Computed values

| Crystal | Case | Functional | Remark | Result |
|---|---|---|---|---|
| amorphous HfO2 surface with 6.7 F atoms per nm² | reaction MoO2Cl2 → MoO2Cl* + Cl*, A = 1.19 nm², P = 10 Pa | transition-state theory on r2SCAN+rVV10 | this method missed its lab check on sticking probabilities; includes a rearrangement of the surface; one patch of a glass that a learned potential made; the product can fall back, so it assumes a further step that takes 1 s; the slab has a lower form; with estimated vibrations | log10 of the net rate per site in s⁻¹, ignoring competing reactions (150 °C) -2.7; log10 of the net rate per site in s⁻¹, ignoring competing reactions (250 °C) -0.2; log10 of the net rate per site in s⁻¹, ignoring competing reactions (350 °C) -0.7; log10 of the net rate per site in s⁻¹, ignoring competing reactions (450 °C) -2.3 |
| a-SiO2 slab with 4.1 surface OH per nm² | reaction Ru(PhEt)(Et-chd) → Ru(PhEt)* + Et-chd (Ru(PhEt)(Et-chd) = (1-ethyl-1,4-cyclohexadiene)(ethylbenzene)ruthenium) at a full inhibitor layer of (dimethylamino)trimethylsilane (bound by SiMe3(NMe2) + H* → SiC3H9* + C2H7N; 2.8 per nm²), less one molecule per cell,, A = 1.45 nm², P = 10 Pa | transition-state theory on optB88-vdW//r2SCAN+rVV10 | not checked against measurements; a spectator ligand has slipped on or left its metal; from a constrained structure, not a true saddle; one patch of a glass that a learned potential made; the constraint may raise the top; the slab has a lower form; the true top may be higher; with estimated vibrations | log10 of the net rate per site in s⁻¹, ignoring competing reactions (150 °C) -21.0; log10 of the net rate per site in s⁻¹, ignoring competing reactions (250 °C) -17.4; log10 of the net rate per site in s⁻¹, ignoring competing reactions (350 °C) -15.0 |
| pristine Ru(0001) | reaction Cu(hfac)2 → Cu(hfac)* + hfac* (Cu(hfac)2 = bis(hexafluoroacetylacetonato)copper) at a full inhibitor layer of (dimethylamino)trimethylsilane (bound by SiMe3(NMe2) → SiC5H14N* + ½ H2; 1.9 per nm²), less one molecule per cell,, A = 1.57 nm², P = 10 Pa | transition-state theory on optB88-vdW//r2SCAN+rVV10 | not checked against measurements; from a constrained structure, not a true saddle; with estimated vibrations | log10 of the net rate per site in s⁻¹, ignoring competing reactions (150 °C) 4.1; log10 of the net rate per site in s⁻¹, ignoring competing reactions (250 °C) 4.0; log10 of the net rate per site in s⁻¹, ignoring competing reactions (350 °C) 4.0 |
| pristine Cu(111) | reaction Ru(tmm)(CO)3 → Ru(tmm)(CO)2* + CO* (Ru(tmm)(CO)3 = tricarbonyl(trimethylenemethane)ruthenium) at a full inhibitor layer of isopropanol (bound by iPrOH → C3H7O* + ½ H2; 3.4 per nm²), less one molecule per cell,, A = 1.48 nm², P = 10 Pa | transition-state theory on optB88-vdW//r2SCAN+rVV10 | not checked against measurements; from a constrained structure, not a true saddle; the inhibitors move aside, over an unknown barrier; the product can fall back, so it assumes a further step that takes 1 s; the top may be a constrained point on the way into the layer; with estimated vibrations | log10 of the net rate per site in s⁻¹, ignoring competing reactions (150 °C) -7.6; log10 of the net rate per site in s⁻¹, ignoring competing reactions (250 °C) -8.6; log10 of the net rate per site in s⁻¹, ignoring competing reactions (350 °C) -9.4 |
| bare TiN(100) | reaction [C11H19O2]* + Ru(EtCp)2 → EtCp* + [C11H19O2]Ru(EtCp)* (Ru(EtCp)2 = bis(ethylcyclopentadienyl)ruthenium) at a full inhibitor layer of 2,2,6,6-tetramethyl-3,5-heptanedione (enol) (bound by Hthd → C11H19O2* + ½ H2; 1.7 per nm²), less one molecule per cell,, 1.78 nm² cell, gas at 10 Pa | transition-state theory on r2SCAN+rVV10 | not checked against measurements; from a constrained structure, not a true saddle; its electronic state is in doubt; the final products' energy is unknown; with estimated vibrations | log10 of the net rate per site in s⁻¹, ignoring competing reactions (150 °C) -51.7; log10 of the net rate per site in s⁻¹, ignoring competing reactions (250 °C) -41.1; log10 of the net rate per site in s⁻¹, ignoring competing reactions (350 °C) -34.6 |
| bare W(110) | reaction HfCl4 → HfCl3* + Cl* at a full inhibitor layer of butylsilane (bound by SiH3(nBu) → SiC4H11* + ½ H2; 4.7 per nm²), less one molecule per cell,, 1.48 nm² cell, gas at 10 Pa | transition-state theory on optB88-vdW//r2SCAN+rVV10 | not checked against measurements; from a constrained structure, not a true saddle; other bonds change too; the reference layer relaxed to a lower form; the top may be a constrained point on the way into the layer; with estimated vibrations | log10 of the net rate per site in s⁻¹, ignoring competing reactions (150 °C) 0.2; log10 of the net rate per site in s⁻¹, ignoring competing reactions (250 °C) 0.0; log10 of the net rate per site in s⁻¹, ignoring competing reactions (350 °C) -0.1 |